Computed values

According to DFT (LDA), a sheet of ZnAl2P2I2 [Fmm2] (1 layer) has a computed smallest direct gap of 1.857 eV.